Computed values

Formula	Case	Theory	Remark	Mean ΔE_rxn per molecule [eV]	Reaction energy for returning the most weakly bound molecule to the layer [eV]
a-SiO2 slab with 4.1 surface OH per nm²	full inhibitor layer of imidazole (bound by imidazole → imidazole*), 4.8 molecules per nm² in a 1.45 nm² surface cell	optB88-vdW//r2SCAN+rVV10	r2SCAN+rVV10 missed its lab check on layers' densities and losses; one patch of a glass that a learned potential made; the slab has a lower form; this layer may not form	-1.08	-0.90
a-Al2O3 slab with 7.2 surface OH per nm²	full inhibitor layer of 1-octanethiol (bound by OctSH + OH* → C8H17S* + H2O), 4.5 molecules per nm² in a 1.11 nm² surface cell	r2SCAN+rVV10	this method missed its lab check on layers' densities and losses; one patch of a glass that a learned potential made; the full layer is unfavourable at 200 °C and 100 Pa; the slab has a lower form	-0.05	0.32